We ran GGA-PBEsol on RuLiZn2 in P4/mmm (remark: without LO-TO splitting) and found that its highest zone-center phonon is 404 cm-1.
When SrMgAg5 in I-4m2 (-1.5% uniaxial strain along [001]) is calculated with PET-OMAD-S (machine-learned potential) (remark: without LO-TO splitting), the highest zone-center phonon is 289 cm-1.
When cubic HgNi in Pm$\bar{3}$m (on the lattice of AuNi) is calculated with r²SCAN (remark: without LO-TO splitting), the highest zone-center phonon is 214 cm-1.
When orthorhombic WNb$_2$Al$_9$ in Fmmm is calculated with GGA-PBEsol (remark: without LO-TO splitting), the highest zone-center phonon is 392 cm-1.
When In2GaAl2Sb5 in R3m (at 0.5 GPa) is calculated with GGA-PBEsol (remark: without LO-TO splitting), the highest zone-center phonon is 317 cm-1.
When trigonal ordered HfS$_{0.5}$SeTe$_{0.5}$ in P3m1 is calculated with rVV10 (remark: without LO-TO splitting), the highest zone-center phonon is 276 cm-1.
When rhombohedral ordered Hg$_{0.75}$Zn$_{0.25}$Se in R3m (+1% biaxial strain in the (11-20) plane) is calculated with Stillinger-Weber (force field) (remark: without LO-TO splitting), the highest zone-center phonon is 308 cm-1.
We ran r²SCAN on NiAs-type titanium(II) sulfide (-2.4% biaxial strain in the (10-10) plane) (remark: without LO-TO splitting) and found that its highest zone-center phonon is 371 cm-1.
When monoclinic Ag$_2$YBiTe$_4$ in P2/m is calculated with PET-OMat-S (machine-learned potential) (remark: without LO-TO splitting), the highest zone-center phonon is 146 cm-1.
When rhombohedral RbCeS$_2$ in R$\bar{3}$m (+1.2% uniaxial strain along [1-100]) is calculated with MACE-MPA-0 (machine-learned potential) (remark: without LO-TO splitting), the highest zone-center phonon is 228 cm-1.
When monoclinic lanthanum aluminum oxide in P2$_1$/m is calculated with GGA-PBEsol (remark: without LO-TO splitting), the highest zone-center phonon is 720 cm-1.
We ran GGA-PBEsol on tetragonal KTlH$_2$Br$_4$ in I422 (remark: without LO-TO splitting) and found that its highest zone-center phonon is 969 cm-1.
When BAl3P3Sb in Pmm2 is calculated with SG4 (remark: without LO-TO splitting), the highest zone-center phonon is 530 cm-1.
We ran BEEF-vdW on rhombohedral NaVCl$_6$ in R$\bar{3}$ (remark: without LO-TO splitting) and found that its highest zone-center phonon is 330 cm-1.
We ran MACE-MPA-0 (machine-learned potential) on orthorhombic Rb$_3$CuI$_2$ in Immm (+1.5% biaxial strain in the (001) plane, other dimensions held) (remark: without LO-TO splitting) and found that its highest zone-center phonon is 74 cm-1.
We ran GGA-PBEsol on Pb2ZnSSe2 in P-3m1 (remark: without LO-TO splitting) and found that its highest zone-center phonon is 218 cm-1.
We ran r²SCAN on rhombohedral Pd$_3$O$_8$ in R$\bar{3}$ (remark: without LO-TO splitting) and found that its highest zone-center phonon is 904 cm-1.
When Al2PAs in P-4m2 (at 4 GPa) is calculated with GGA-PBEsol (remark: without LO-TO splitting), the highest zone-center phonon is 441 cm-1.
We ran r²SCAN on Pt2Si in I4/mmm (+1.8% shear strain between [110] and [001]) (remark: without LO-TO splitting) and found that its highest zone-center phonon is 340 cm-1.
When orthorhombic GaAl$_2$BSb$_4$ in Amm2 is calculated with LDA (remark: without LO-TO splitting), the highest zone-center phonon is 490 cm-1.
When monoclinic ordered Mg$_{1.5}$Cd$_{0.5}$OS in C2 (on the lattice of Mg3ZnO2S2) is calculated with GGA-PBEsol (remark: without LO-TO splitting), the highest zone-center phonon is 584 cm-1.
When Cd2ZnS3 in P3m1 is calculated with r²SCAN (remark: without LO-TO splitting), the highest zone-center phonon is 327 cm-1.
We ran r²SCAN on tetragonal AcAgOSe in P4/nmm (+0.5% biaxial strain in the (110) plane) (remark: without LO-TO splitting) and found that its highest zone-center phonon is 424 cm-1.
When tetragonal Zr$_2$TiPt in P4/mmm (on the lattice of Zr2TiNi) is calculated with EAM (force field) (remark: without LO-TO splitting), the highest zone-center phonon is 281 cm-1.